Compound  System  Method  Remark  Initial-state O 1s core-level shift (CLS) from the mean O binding energy in the defect-free film [eV]  Defect-induced initial-state shift in the O 1s binding energy of the same atom [eV]
gallium zinc oxide (amorphous, 1 Ga per 5 Zn)  O atom (bonded to 1 Ga and 3 Zn; 2.72 Å from the defect) at an O vacancy holding one H (charge +1; as H on metal; the missing O was bonded to 1 Ga and 2 Zn; nearest metals Zn at 1.7 Å, Zn at 1.9 Å, Ga at 2.4 Å, Zn at 2.8 Å and Zn at 2.8 Å)  r²SCAN  not checked against measurements; a learned potential made the glass; without the cell's charged background, about 0.2 eV higher per unit of positive charge; with the core hole its sign may differ  0.53  0.36